[HSE] Sc0.754Y0.246N in Fm-3m, random alloy: calculated E_gap = 0.99 eV